AgCuNiSn (Pmn21), (100) surface, 6.5 Å film by DFT (PBEsol) → N(E) within ~0.2 eV of EF 0.547 states/eV per atom
ordered Al0.5Ga0.5N, two-dimensional crystal by hybrid DFT (HSE06) → E_vac − E_CBM 2.2 eV
ordered GaSe0.75S0.25, Ge substitutional on Ga (site 4 of 4) in a sheet, 1 out of 16 by DFT (PBEsol) (remark: doubtful) → work function φ 4.2 eV
ordered Ge0.125Si0.875C (R3m) by DFT (r2SCAN) → cell parameter a 3.097 Å, lattice parameter c 60.82 Å
CoNiSi2V2 (R3m), neutral Ni vacancy, calculated in a cell of 24 atoms by DFT (PBE) → total magnetic moment per cell 0.004 μB, largest atomic spin magnetic moment 0.003 μB
MnRh (110) (Pm-3m), film 4.2 angstroms in thickness by PW91 → N(E) within ~0.2 eV of EF 1.248 states/eV per atom, spin polarization near EF 51.95 %, largest atomic spin magnetic moment 3.840 μB
ordered Si0.375Ge0.625 (P-43m), Al substitutional on Si, 1 out of 12 by mBJ → calculated largest spacing between adjacent energy levels near the Fermi level 0.760 eV, calculated energy gap between occupied and unoccupied states 0.000 eV
TiIrO4 (Cmmm), neutral O vacancy (next to 2 Ir and 1 Ti), 24-atom cell, from the pure elements by DFT (r2SCAN) → ΔEf 3.9 eV